{"formula": "SnSi3S4Se4", "case": "isolated sheet", "xc": "GGA-PBE", "remark": "doubtful: the gap is so narrow that the bands may be inverted", "directionally averaged hole effective mass (harmonic mean) [m0]": 0.400}